Computed values

a (100)-oriented Hf<sub>5</sub>CN<sub>4</sub> surface [C2/m] (18.5 Å film) was studied in PBEsol, where its surface energy σ equals 2.84 J/m2.